Calculated properties

r²SCAN run on hydrogen interstitial (H_i) in low-density amorphous InGaZnO4, density 5.24 g/cc, averaged over O sites coordinated by 4 In (remark: a learned potential made the glass; not checked against measurements) finished: energy relative to the mean O site, charge state +1 = 0.19 eV
LAK on r²SCAN geometries run on amorphous Ga-Zn-O with Ga:Zn = 1:2, Zn atom (neighbours O at 1.90, 1.97, 2.03 and 2.27 Å; H at 1.85 Å; nearest metal Zn at 2.91 Å; 1.85 Å from the defect) at interstitial H (charge 0; as H on metal; nearest metals Zn at 1.7 Å, Zn at 1.9 Å, Ga at 2.9 Å, Zn at 3.6 Å and Ga at 3.7 Å) (remark: a learned potential made the glass; the structure isn't a minimum in HSE06; this form is never the stable one in HSE06) finished: spin-up minus spin-down s-electron count in the atomic PAW sphere = -0.009 electrons, p-projected spin density integrated over the atomic PAW sphere = -0.005 electrons, d spin density integrated over the atom's PAW sphere = 0.059 electrons
transition-state theory on rev-vdW-DF2//r²SCAN+rVV10 run on Ru (0001), bare, bis(ethylcyclopentadienyl)ruthenium adsorbed on a full inhibitor layer of 1-hexyne (bound by BuCCH → C6H9* + ½ H2; 6.3 per nm²), 1.57 nm² supercell, gas pressure 10 Pa (remark: not checked against measurements; with estimated vibrations) finished: lg θeq for molecular adsorption at 250 °C, with no reactions considered = -10.1
r²SCAN+rVV10 run on amorphous TiO2 with 4.1 OH per nm², reaction MoCl5 → MoCl4* + Cl* at a full inhibitor layer of 3-hexyne (bound by hexyne + H* → C6H11*; 2.7 per nm²), less one molecule per cell,, 1.46 nm² cell (remark: an unconfirmed saddle; one patch of a glass that a learned potential made) finished: TS bond length of the reacting Mo–O pair = 1.84 Å, TS bond length of the reacting Cl–Ti pair = 2.35 Å, TS bond length of the reacting Mo–Cl pair = 3.07 Å, TS bond length of the reacting O–Ti pair = 2.54 Å
CCSD(T)//ωB97X-D3(BJ) run on H2O⁺ + YCl3 + 2e⁻ fragmentation channel of gas-phase YCl3(OH2) under electron impact (remark: not checked against measurements) finished: 0 K thermochemical threshold energy = 13.75 eV
rev-vdW-DF2 run on the transition state for diffusion of O into the Ni/Si-terminated NiSi(111) surface, axes b < a < c, 1.3 O atoms/nm², between its most stable site up to 2.15 Å deep and that 2.15 to 4.3 Å deep (remark: the saddle leads to a state with a displaced host atom) finished: height h of O above the top atoms of the bare surface = -2.33 Å, shortest O–Si distance = 1.76 Å, shortest O–Ni distance = 1.97 Å, Bader charge on O = -1.53 e
optB88-vdW//rev-vdW-DF2 run on the reaction Mo(N(CH3)2)4* → Mo(N(CH3)2)3* + N(CH3)2* on Si-terminated tetragonal MoSi2(112) precovered with 15.7 Si per nm², 1.65 nm² cell (remark: the same calculation in rev-vdW-DF2 missed its lab check on clean surfaces' barriers; the surface itself rearranges; an adsorbed state may be short-lived; the layer rearranges into a lower form than its reference; the barrier may be too high, as the path starts above the reactants' lowest state; the search may have missed a lower arrangement of the layer; the layer is metastable) finished: activation energy of the reverse reaction from the separately adsorbed products = 2.68 eV
r²SCAN run on elemental silicon-I, N_i-Sn_Si, charge -1, Cs symmetry, local vibrational mode: the 3rd highest of 3, mostly of atoms other than the defect's N finished: harmonic frequency = 548 cm⁻¹, vibrational wavenumber in the harmonic approximation using a cell with 64 sites and a single k point = 551 cm⁻¹
r²SCAN+rVV10 on r²SCAN geometries run on bare MgO(100) slab, recoil ejection of Mg from the surface, momentum imparted along the outward normal to Mg lying 0.04 Å below the uppermost atom and held to the surface by 5 Mg-O bonds, 1.41 nm² surface cell at 0 K (remark: not checked against measurements) finished: single-point removal energy of neutral Mg with no geometry optimization = 11.31 eV
rev-vdW-DF2 run on *SiHCl2 → *SiHCl + *Cl on NbSi2(10-12) (Si-terminated) finished: length of the breaking Si-Cl bond in the transition state = 2.40 Å, absolute value of the transition-state imaginary frequency, frozen slab = 28 cm⁻¹, net adsorbate charge at the transition state from Bader analysis = -0.75 e, change in forward activation energy on including zero-point energy = -0.02 eV
r²SCAN run on Nb (niobium metal) (space group Im-3m, cubic), Cu_Nb (remark: the same calculation in PBEsol missed its lab check) finished: V_rel = -6.0 Å^3, slope of the defect formation energy versus biaxial strain in the (110) plane (tensile positive) = 30 meV/%, formation energy change per unit tensile strain under [100] uniaxial stress = 20 meV/%
HSE06 ΔSCF on r²SCAN+rVV10 geometries run on amorphous SiO2 with 4.1 OH groups/nm², C atom (in C7H8OSi; bonded to H and 2 C; one of 5 alike) of the adsorbed product of the step O-H* + O-SiPh(OMe)2* → (O)2SiPh(OMe)* + MeOH (earlier: SiPh(OMe)3 binds at O-H and loses OMe as MeOH), surface concentration Γ = 0.69 nm⁻² (remark: its lab check passed, but had no case like this; one small patch, and a learned potential made the glass; the surface is metastable, as it has a lower form; the product may have lower forms) finished: BE(C 1s) relative to E_vac of the surface prior to adsorption (single-line experimental calibration) = 290.38 eV
r²SCAN run on Rh (metallic rhodium) (space group Fm-3m, cubic), [100] compression with full transverse and shear relaxation (remark: not checked against measurements; in r2SCAN an instability sets in before the peak) finished: theoretical compressive strength at the first true-stress peak = 31.5 GPa, engineering compressive strain at the ideal compressive strength = 12 %, ideal strength normalized by Young's modulus = 0.095
PBE0-D3(BJ)//ωB97X-D3(BJ) run on gas-phase dissociative electron attachment e⁻ + Zr(OMe)4(CO) → Zr(OMe)3(CO) + OCH3⁻ (remark: not checked against measurements) finished: 0 K thermochemical threshold energy = 2.64 eV
r²SCAN+rVV10//rev-vdW-DF2 run on cleavage of bromine from surface-bound SiBr4, with SiBr3 and Br both staying adsorbed, on tetragonal WSi2(112) terminated by silicon (remark: the same calculation in rev-vdW-DF2 missed its lab check) finished: Ea from the adsorbed reactant = 0.46 eV, transition-state energy relative to the gas-phase reactant = -0.08 eV
r²SCAN run on interstitial O at the RuAl(110)/Si-terminated 3C-SiC(111) interface, ground-state interstitial site, one solute per 1.64 nm² of interface, 13:20 surface-cell match, rotation angle 16.1°, SiC under 0.8% and -1.3% in-plane strain (remark: not checked against measurements; an idealized interface, with no sites tried inside the SiC) finished: E_seg relative to a bulk RuAl interstitial site (negative = bound) = -2.63 eV